1. cubic Laves phase GdAl$_{2}$: DFT-r2SCAN cell volume per atom 20 A^3/atom
2. Mg$_{3}$FeO$_{4}$ [C2/m, no. 12]: r²SCAN+U Fe-site V$_{zz}$ 16.0 ×10²¹ V/m², EFG asymmetry (Fe) 0.06
3. TmVO$_{3}$ [Pnma, no. 62]: r²SCAN+U cell volume per atom 11 A^3/atom
4. KNaVSe$_{3}$ [C2/c, no. 15]: r²SCAN+rVV10 density-of-states mass of conduction electrons 3.9 m₀, N$_{c}$ at 300 K 1.9e+20 cm^-3, spacing of the two lowest conduction bands in the spin channel of the CBM 0.04 eV, separation between the spin-up and spin-down conduction band minima 0.82 eV, hole mass 1.1 m₀, density of states effective mass of holes 1.2 m₀
5. SrW$_{2}$O$_{6}$ [C2/m, no. 12]: r²SCAN+U electron mass parallel to the a-axis 3.4 m₀, conduction-band effective mass along b 4.3 m₀, out-of-plane (⊥ ab) electron effective mass m* 12 m₀
6. Tb$_{2}$SnS$_{5}$ [Pbam, no. 55]: DFT-r2SCAN Sn-site V$_{zz}$ 3.13 ×10²¹ V/m², EFG asymmetry (Sn) 0.68
7. IrCs₂I₂Cl₄ [I4/mmm, No. 139]: r²SCAN+rVV10 magnetic moment per atom 0.1 μ_B/atom
8. Cu$_{4}$TiSe$_{4}$ [I$\bar{4}$2m, no. 121]: DFT-r2SCAN electron effective mass m* 1.30 m₀
9. CuSbSe [Pnma, no. 62], 121Sb Mössbauer parameters: DFT-r2SCAN Sb Mössbauer isomer shift with respect to InSb -1.91 mm/s, quadrupole coupling eQV_zz at the Sb site 9.39 mm/s, Sb-site V$_{zz}$ 21.4 ×10²¹ V/m², EFG asymmetry (Sb) 1
10. C$_{2}$H$_{4}$N$_{6}$O [Pnn2, no. 34]: r²SCAN+rVV10 average Bader volume per C atom 5.8 Å3, average Bader volume per H atom 3.4 Å3, average Bader volume per O atom 17.9 Å3, average Bader volume per N atom 13.2 Å3
11. NdAsO4 [I41/a]: DFT-HSE06 (remark: 4f levels left out) calculated minimum direct band gap 6.21 eV
12. CrSbF$_{4}$ [Pmn2$_{1}$, no. 31]: DFT-HSE06 calculated energy band gap 1.7 eV